Calculated properties

crystal	space group	case	functional	remark	result
wurtzite AlN	P63mc	Pt on Al's site, net spin 3 μB at charge 0 and 2 μB at charge -1	DD-r2SCAN	such values missed their lab check	vertical photoluminescence energy for electron capture at charge 0 2.68 eV; vertical defect-to-conduction-band transition energy, initial charge -1 3.96 eV; vertical luminescence energy for valence-band hole capture, initial defect charge -1 2.69 eV; vertical optical ionization energy, hole to the valence band, initial charge state 0 3.96 eV
monoclinic HfO2	P21/c	O vacancy neighboring Sc at the Hf position, on O bonded to 4 Hf at 2.20 Å on average, magnetization 0 μB per cell at charge -1 and 1 μB per cell at charge -2	HISS	the pair isn't bound at some charges; the host also self-traps holes; such values missed their lab check	vertical luminescence energy for valence-band hole capture, initial defect charge -2 5.51 eV
β-Ga2O3	C2/m	C on O's site next to a vacancy of O, on the O site with 4 Ga neighbours at a mean 2.01 Å and the O site with 3 Ga neighbours at a mean 1.87 Å, net spin 0 μB at charge +2 and 1 μB at charge +1, in a metastable form at charge +1	HISS	one charge is never the lowest (negative U); the host also self-traps holes; such values missed their lab check	vertical luminescence energy for valence-band hole capture, initial defect charge +1 1.75 eV
rutile GeO2	P42/mnm	Os at the Ge position, N↑ − N↓ equivalent to 3 μB at q = +1 and 2 μB at q = 0	HISS	the spin is unsure; such values missed their lab check	vertical photoluminescence energy for electron capture at charge +1 2.06 eV; vertical defect-to-conduction-band transition energy, initial charge 0 3.63 eV; vertical luminescence energy for valence-band hole capture, initial defect charge 0 1.41 eV; vertical optical ionization energy, hole to the valence band, initial charge state +1 2.98 eV
alpha-quartz SiO2	P3221	interstitial F, net spin 0 μB at charge +1 and 1 μB at charge 0, in a metastable form at charge +1	HSE06	the same atoms are lower as another defect; such energies were too low in their lab check	vertical photoluminescence energy for electron capture at charge +1 1.67 eV; vertical optical ionization energy, hole to the valence band, initial charge state +1 6.15 eV
α-Al2O3	-	Sc at the Al position, N↑ − N↓ equivalent to 1 μB at q = +1 and 0 μB at q = 0	HISS	such values missed their lab check	vertical photoluminescence energy for electron capture at charge +1 6.96 eV; vertical optical ionization energy, hole to the valence band, initial charge state +1 2.48 eV
zinc-blende BN	-	N-on-B antisite, net spin moment: 1 μB for charge -1, 0 μB for charge -2, metastable defect configuration for charge -1	HISS	such values missed their lab check	vertical photoluminescence energy for electron capture at charge -1 0.58 eV; vertical defect-to-conduction-band transition energy, initial charge -2 2.40 eV; vertical luminescence energy for valence-band hole capture, initial defect charge -2 4.26 eV; vertical optical ionization energy, hole to the valence band, initial charge state -1 6.07 eV
C	Fd-3m	vacancy of C next to interstitial H, net spin 0 μB at charge +1 and 1 μB at charge 0	HSE06	may be a broken-symmetry spin state; such energies were too low in their lab check	vertical photoluminescence energy for electron capture at charge +1 4.60 eV; vertical defect-to-conduction-band transition energy, initial charge 0 4.87 eV; vertical luminescence energy for valence-band hole capture, initial defect charge 0 0.43 eV; vertical optical ionization energy, hole to the valence band, initial charge state +1 0.70 eV
3C-SiC	F-43m	B at the C position, N↑ − N↓ equivalent to 2 μB at q = +1 and 1 μB at q = 0	r2SCAN	one charge would lose its carrier to a band; such energies were too low in their lab check	vertical photoluminescence energy for electron capture at charge +1 1.51 eV; vertical optical ionization energy, hole to the valence band, initial charge state +1 0.22 eV
ordered Hf0.5Zr0.5O2	Pc	O vacancy neighboring Ga at the Hf position, on the O sublattice with 2 Hf and 1 Zr neighbours, average bond length 2.11 Å, total magnetization 1 μB for q = -2 and 0 μB for q = -3	r2SCAN	it has rearranged away from the named sites; the host also self-traps holes; such energies were too low in their lab check	vertical luminescence energy for valence-band hole capture, initial defect charge -3 3.60 eV
rutile SnO2	P42/mnm	Zn at the Sn position, N↑ − N↓ equivalent to 1 μB at q = -1 and 0 μB at q = -2	HSE06	such energies were too low in their lab check	vertical photoluminescence energy for electron capture at charge -1 0.34 eV; vertical defect-to-conduction-band transition energy, initial charge -2 2.42 eV; vertical luminescence energy for valence-band hole capture, initial defect charge -2 0.44 eV; vertical optical ionization energy, hole to the valence band, initial charge state -1 2.52 eV
hafnon (HfSiO4)	-	vanadium at the Hf position, N↑ − N↓ equivalent to 0 μB at q = +1 and 1 μB at q = 0	r2SCAN	such energies were too low in their lab check	vertical photoluminescence energy for electron capture at charge +1 4.20 eV; vertical defect-to-conduction-band transition energy, initial charge 0 5.71 eV; vertical luminescence energy for valence-band hole capture, initial defect charge 0 0.28 eV; vertical optical ionization energy, hole to the valence band, initial charge state +1 1.79 eV
Si-I	-	substitutional Pt neighboring substitutional Ge, N↑ − N↓ equivalent to 0 μB at q = 0 and 1 μB at q = -1	HISS	the spin is unsure; the pair isn't bound at some charges; such values missed their lab check	vertical photoluminescence energy for electron capture at charge 0 0.19 eV; vertical defect-to-conduction-band transition energy, initial charge -1 0.49 eV; vertical luminescence energy for valence-band hole capture, initial defect charge -1 0.93 eV; vertical optical ionization energy, hole to the valence band, initial charge state 0 1.23 eV
beta-Si3N4	-	N vacancy neighboring B at the Si position, on N bonded to 3 Si at 1.73 Å on average, magnetization 0 μB per cell at charge 0 and 1 μB per cell at charge -1	HISS	one charge is never the lowest (negative U); such values missed their lab check	vertical photoluminescence energy for electron capture at charge 0 0.30 eV; vertical defect-to-conduction-band transition energy, initial charge -1 2.14 eV; vertical luminescence energy for valence-band hole capture, initial defect charge -1 4.49 eV; vertical optical ionization energy, hole to the valence band, initial charge state 0 6.32 eV
monoclinic ZrO2	P21/c	Se at the O position, on O bonded to 3 Zr at 2.09 Å on average, magnetization 1 μB per cell at charge +1 and 0 μB per cell at charge 0	HISS	it has rearranged away from the named sites; one charge is never the lowest (negative U); such values missed their lab check	vertical photoluminescence energy for electron capture at charge +1 2.29 eV; vertical defect-to-conduction-band transition energy, initial charge 0 4.72 eV
rutile TiO2	P42/mnm	Pd on Ti's site, net spin 1 μB at charge -1 and 2 μB at charge -2	HSE06	a lower electronic state was found; depends on the cell's size; such energies were too low in their lab check	vertical photoluminescence energy for electron capture at charge -1 0.17 eV; vertical defect-to-conduction-band transition energy, initial charge -2 2.50 eV
A-type La2O3	-	Sb at the La position, net spin moment: 0 μB for charge +2, 1 μB for charge +1, metastable defect configuration for charge +2	r2SCAN	one charge is never the lowest (negative U); such energies were too low in their lab check	vertical photoluminescence energy for electron capture at charge +2 1.70 eV; vertical defect-to-conduction-band transition energy, initial charge +1 4.16 eV
zinc-blende GaP	F-43m	Mn at the Ga position, N↑ − N↓ equivalent to 4 μB at q = 0 and 5 μB at q = -1	HSE06	such energies were too low in their lab check	vertical photoluminescence energy for electron capture at charge 0 1.89 eV; vertical defect-to-conduction-band transition energy, initial charge -1 2.08 eV; vertical luminescence energy for valence-band hole capture, initial defect charge -1 0.18 eV; vertical optical ionization energy, hole to the valence band, initial charge state 0 0.37 eV
wurtzite BeO	P63mc	Li at the Be position, N↑ − N↓ equivalent to 2 μB at q = +1 and 1 μB at q = 0	r2SCAN	one charge would lose its carrier to a band; depends on the cell's size; such energies were too low in their lab check	vertical photoluminescence energy for electron capture at charge +1 8.34 eV; vertical optical ionization energy, hole to the valence band, initial charge state +1 0.22 eV